First-principles data

The (101) surface of YAsTe (Pnma) was studied in band alignment in G0W0 (on r²SCAN's bands), where its G0W0 ionization potential of the most stable surface equals 4.71 eV and its G0W0 electron affinity equals 4.13 eV.
GdBr2Cl (C2/m) was studied in r²SCAN+rVV10, where its highest magnetic moment on any atom equals 6.95 μ_B, its volume magnetization μ0M equals 0.00 T and its energy of the lowest non-ferromagnetic order relative to the ferromagnetic state equals -2 meV per magnetic atom.
Within RPBE, a (11-20)-oriented Ga2NiZr6 surface (P-62m, hexagonal) is found to have a ΔE_H (RPBE) of -1.10 eV.
Within r²SCAN, Bi2P4O13 (C2/c, monoclinic) is found to have a density of 4.70 g/cm^3, an energy above the convex hull of competing phases of -12 meV atom⁻¹ and an E_coh of 5.05 eV atom⁻¹.
Cd2SnO4 (cadmium stannate) (R-3, rhombohedral) was studied in HSE, where its calculated Eg equals 1.96 eV.
AlSr3SbO7 (I4mm, tetragonal) was studied in HSE, where its HSE06 Fermi surface complexity factor for electrons equals 1, its me* (HSE06, lightest direction) equals 0.45 m_e, its maximum eigenvalue of the electron effective mass tensor at the HSE06 level equals 1.20 m_e, its smallest HSE06 direct gap between the first and second conduction bands near the band edge equals 2.46 eV, its assured electron Fermi-surface complexity factor Nv*K* at the HSE06 level equals 1 and its assured HSE06 electron DOS effective mass equals 0.58 m_e.
a (100)-oriented Ti2GeO6 surface (Ibam, orthorhombic) was studied in r²SCAN+rVV10, where its specific surface energy equals 0.71 J/m^2.
Within the study of a defect (r²SCAN, against HSE06's band edges), interstitial Ne in Cd2GeAs4 (Pnma) is found to have a defect formation energy (DFE) with EF at the center of the band gap, under defect-favoring growth conditions of 0.92 eV and an interstitial formation energy at mid-gap (elemental reference) of 0.92 eV.
Within HSE, GaOF (Pmn21, orthorhombic) is found to have a calculated smallest direct gap of 4.15 eV, a calculated electronic band gap Eg with SOC included of 4.15 eV, a density of 5.50 g/cm^3 and an energy above the convex hull of competing phases of 46 meV atom⁻¹.
Within the RPA on formation and cohesion (on r²SCAN's orbitals), V3N2 (R-3c, rhombohedral) is found to have a RPA energy of formation ΔEf of -1.01 eV atom⁻¹.
Within HSE, WSn4Hg3Ag8Se16 (P1, triclinic) is found to have a calculated Eg of 0.75 eV.
Within HSE, HgCd2S3 (Cc) is found to have a calculated Eg of 1.52 eV.